Calculated properties

Formula	Space group	System	Theory	Result
cubic zirconium mononitride (ZrN)	Fm-3m, cubic	in compression along [100], other stresses relaxed	GGA-PBEsol	compressive true stress σ_true at 0.8% compressive strain 4.43 GPa; compressive true stress σ_true at 2% compressive strain 12.0 GPa; compressive true stress σ_true at 4% compressive strain 27.3 GPa; compressive true stress σ_true at 6% compressive strain 46.4 GPa; compressive true stress σ_true at 8% compressive strain 69.5 GPa; compressive true stress σ_true at 10% compressive strain 97.2 GPa
GaSb	F-43m	in compression along [111], other stresses relaxed	GGA-PBEsol	compressive true stress σ_true at 0.8% compressive strain 0.76 GPa; compressive true stress σ_true at 2% compressive strain 1.92 GPa; compressive true stress σ_true at 4% compressive strain 3.82 GPa; compressive true stress σ_true at 6% compressive strain 5.54 GPa; compressive true stress σ_true at 8% compressive strain 7.20 GPa; compressive true stress σ_true at 10% compressive strain 8.79 GPa
WC	P-6m2	WC-type structure, in compression along [0001], other stresses relaxed	GGA-PBEsol	compressive true stress σ_true at 12% compressive strain 147.9 GPa; compressive true stress σ_true at 14% compressive strain 179.7 GPa; compressive true stress σ_true at 16% compressive strain 211.2 GPa; compressive true stress σ_true at 18% compressive strain 233.2 GPa; compressive true stress σ_true at 19% compressive strain 230.1 GPa; compressive true stress σ_true at 20% compressive strain 224.1 GPa